DFT results

## rutile TiO2 (No. 136), manganese incorporated on the titanium sublattice, charge 0, spin 3/2, about D2h symmetry, nucleus: Ti with 6 O at 1.93 to 1.99 Å, 2.93 Å from the atom with the most spin, mean of 2 alike
HSE06 results
remark: hardly checked against measurements for such a metal
⁴⁷Ti principal hyperfine coupling constant (smallest in magnitude): -1.64 MHz
principal titanium-47 hyperfine parameter of intermediate magnitude: -1.94 MHz
⁴⁷Ti hyperfine matrix eigenvalue with the largest absolute value: -2.62 MHz
core contribution to A_iso(⁴⁷Ti): 0.05 MHz

## one Cl adatom on unpassivated Si(100) with buckled Si–Si dimers in a p(2×2) arrangement
r2SCAN+rVV10 results
shortest interatomic distance to Si at the top of the lowest hopping barrier: 2.46 Å
perpendicular height at the transition state for the most favourable hop, referenced to the clean surface's highest atom: 1.28 Å
abs(m_s) of the adatom from Hirshfeld partitioning, saddle point of the lowest-barrier hop: 0.01 μ_B

## O interstitial in amorphous Ga-Zn-O (Ga:Zn = 2:1), charge -2, as an oxide ion, with O bonded to Ga at 1.92 Å, Zn at 1.97 Å, Zn at 2.03 Å, Zn at 2.06 Å
r²SCAN results
remark: a learned potential made the glass
highest harmonic vibrational frequency of the defect atoms (host fixed): 558 1/cm
AIM charge q(O) of that atom: -1.31 e

## RuAl (Pm-3m), antisite disorder, long-range order parameter 0.75, where 1 is ordered and 0 random, begun with parallel moments, atoms at rest, averaged over directions
PBEsol + Kubo-Greenwood results
remark: not checked against measurements
residual resistivity ρ_↑ of the spin channel parallel to the initial magnetic moments: 320 uOhm cm
residual resistivity ρ_↓ of the spin channel antiparallel to the initial magnetic moments: 330 uOhm cm

## an Al vacancy near the interface of SiO2 on the polar faces of Al0.25Ga0.75N, 0.6 Å into the Al0.25Ga0.75N from interface 1, the metal face, (0001), of Al0.25Ga0.75N against SiO2, at a site bonded to 3 N + 1 O
HSE06 results
remark: one site in one model; a metastable level; a broken-symmetry spin state; this method missed its lab check
vertical charge transition level above the Al0.25Ga0.75N VBM (charge 0 → -1): 1.98 eV
reorganization energy in the final charge state, q = 0 → -1: 0.71 eV
vertical charge transition level above the Al0.25Ga0.75N VBM (charge -1 → 0): 0.50 eV
reorganization energy in the final charge state, q = -1 → 0: 0.78 eV
ΔQ (0/-1): 2.6 amu^½ Å

## uncoated θ-TaN(0001) whose outermost layer is Ta, ordered monolayer of the thiol C12H26S (R-SH → RS* + ½ H2, R = dodecyl)
r2SCAN+rVV10 on rev-vdW-DF2 geometries results
remark: this kind of calculation missed its lab check
optimal packing density among 3.84, 4.48 and 5.38 (lowest energy per molecule): 3.84 molecules/nm²

## α-cristobalite SiO2(101) with 4.9 single silanols per nm², reaction B-O-H* + TiCl4 → B-O-TiCl3* + HCl (next cycle's ligand exchange; following O-H* + BCl3 → O-BCl2* + HCl and then O-BCl2* + H2O → O-BCl(OH)* + HCl and then O-BCl(OH)* + H2O → O-B(OH)2* + HCl; the grafted B is bonded to one O of the surface), 1.63 nm² cell
r2SCAN+rVV10 results
ZPE correction to the activation energy relative to the adsorbed state: -0.18 eV
ΔE_ZPE of the TS, referenced to infinitely separated reactants: -0.14 eV
zero-point energy correction to the adsorption energy before reaction: 0.03 eV
vibrational zero-point energy of the separated products relative to the separated reactants: -0.14 eV

## reaction Cu(iPr-amd)* → Cu(CH3CH(CH2)NC(CH3)NCH(CH3)CH3)* + H* on Al-terminated θ-CuAl2(001) precovered with 2.7 CH3CH(CH2)CH3 per nm², 1.83 nm² cell, iPr-amd: N,N'-diisopropylacetamidinate
harmonic transition-state theory on rev-vdW-DF2 results
remark: this method missed its lab check on clean surfaces' barriers; the surface itself rearranges; the layer rearranges into a lower form than its reference; counts from the reactant's rearranged layer; the search may have missed a lower arrangement of the layer; may be too fast, as any rise to the separated fragments isn't counted
log10 k_f(200 °C) in s⁻¹: -4.7
log10 k_f(300 °C) in s⁻¹: -1.7
log10 k_f(400 °C) in s⁻¹: 0.4